Calculated properties

PBEsol run on Al₂Pd (Fm3̄m, #225), (311) slab, 7.1 Å film finished: E_vac − E_F = 4.48 eV
PBE run on PdSn (Pnma), (010) surface, 7.8 Å film finished: E_vac − E_F = 4.17 eV
PBE run on Na₂Zn (I4/mcm, #140), (101) slab, 9.0 Å film finished: E_vac − E_F = 2.74 eV
PBE run on corundum-type titanium(III) oxide, (0001) slab, 4.6 Å film finished: E_vac − E_F = 3.28 eV; vs measured: Ti2O3 (R-3c): work function 3.9 eV (single crystal, (10-12) face, UHV cleaved)
LDA run on magnesium plumbide, film, in (110) orientation,, about 10 Å thick, with Sn for the outermost Pb finished: E_vac − E_F = 3.83 eV
r2SCAN+rVV10 run on AgCa (Cmcm, #63), (001) slab, 4.7 Å film finished: E_vac − E_F = 3.25 eV
r2SCAN run on hexagonal tantalum disilicide, (0001) slab, 6.6 Å film finished: E_vac − E_F = 4.20 eV; vs measured: TaSi2 (P6222): work function 4.71 eV (298 K)
LDA run on zirconium ditelluride (P3̄m1, #164), 2D slab, 1 layer finished: E_vac − E_F = 5.11 eV
vdW-DF-cx run on CoGa2 (P4/mmm), (001) surface, 22.8 Å film finished: E_vac − E_F = 4.05 eV
r2SCAN run on MoReS₄ (Pmma, #51), 2D slab, 2 layers finished: E_vac − E_F = 4.55 eV
PBEsol run on VGe2 (P6222), (0001) surface, 4.4 Å film finished: E_vac − E_F = 4.37 eV
PBEsol run on Co₂Pd₄Si₃ (Amm2, #38), (010) slab, 20.6 Å film finished: E_vac − E_F = 4.87 eV
PBE run on WP (I41md), (110) surface, 6.8 Å film finished: E_vac − E_F = 4.22 eV
LDA run on HfNTi (Pmn2₁, #31), (100) slab, 4.7 Å film finished: E_vac − E_F = 3.20 eV
PBE run on C₂PTa, Sn atom occupying a P lattice site (4-fold site) in a sheet, 1 in 8 (remark: doubtful) finished: E_vac − E_F = 5.60 eV
PBEsol run on IrS2 (Pa-3), (001) surface, 5.7 Å film finished: E_vac − E_F = 5.06 eV
RPBE+D3 run on Ga₂PSb (R3̄m, #166), (112̄0) slab, 5.6 Å film finished: E_vac − E_F = 4.06 eV
optB86b-vdW run on CoGePtSi (Pmn2₁, #31), (100) slab, 3.5 Å film finished: E_vac − E_F = 4.81 eV
rev-vdW-DF2 run on Ir₂Si₂Zn (P3̄m1, #164), (0001) slab, 5.5 Å film finished: E_vac − E_F = 5.26 eV
PBEsol run on B₃Ru₂ (P6₃/mmc, #194), (101̄0) slab, 5.0 Å film finished: E_vac − E_F = 5.17 eV
optB88-vdW run on MgIr2Si (Fm-3m), (110) surface, 6.3 Å film finished: E_vac − E_F = 4.69 eV
r2SCAN run on AgCu (P4/nmm, #129), (001) slab, 14.3 Å film finished: E_vac − E_F = 4.33 eV
PBE run on B₂FeNi, film, in (010) orientation,, about 7 Å thick (on the ordered crystal's own axes), with Pd for the outermost Fe (remark: doubtful) finished: E_vac − E_F = 4.69 eV
LDA run on CoPtSi₄ (R3̄m, #166), (112̄0) slab, 5.8 Å film finished: E_vac − E_F = 5.12 eV
PBEsol run on cesium hexachloroiridate(IV) (Fm3̄m, #225), (111) slab, 11.7 Å film finished: E_vac − E_F = 5.59 eV
PBEsol run on HfMoP (P6̄2m, #189), (101̄0) slab, 18.0 Å film finished: E_vac − E_F = 3.63 eV
r2SCAN run on LiNi₂Sn (Fm3̄m, #225), (110) slab, 4.2 Å film finished: E_vac − E_F = 3.82 eV
r2SCAN run on AgAl3 (R-3m), (010) surface, 7.2 Å film finished: E_vac − E_F = 4.16 eV
PBE+rVV10L run on C54 titanium digermanide, (010) slab, 10.8 Å film finished: E_vac − E_F = 4.62 eV
rev-vdW-DF2 run on TaWMo2S8 (Cm), sheet, 2 layers finished: E_vac − E_F = 5.97 eV
PBEsol run on Cr₂SSeTe₄V, 2D slab (remark: not the ground state; doubtful) finished: E_vac − E_F = 4.93 eV
vdW-DF2 run on CoPd (P3̄m1, #164), (101̄0) slab, 4.5 Å film finished: E_vac − E_F = 5.03 eV